PBEsol run on zinc blende ZnSe, B incorporated on the Se sublattice (B_Se), -1 charge state with 2 unpaired e⁻ (remark: its small supercell probably lowers the symmetry; from a small supercell, whose images affect the defect strongly; one k-point may split these falsely by several percent) finished: smallest eigenvalue of the on-site force-constant matrix of B = 6.5 eV/Å², on-site IFC of B (intermediate axis) = 6.6 eV/Å², on-site force constant of B along the stiffest direction = 13.0 eV/Å²
r²SCAN run on monoclinic hafnium(IV) oxide, B incorporated on the Hf sublattice (B_Hf), +3 charge state, B relaxes to an interstitial-like position next to the vacated site finished: smallest eigenvalue of the on-site force-constant matrix of B = 11.8 eV/Å², on-site IFC of B (intermediate axis) = 34.8 eV/Å², on-site force constant of B along the stiffest direction = 47.4 eV/Å²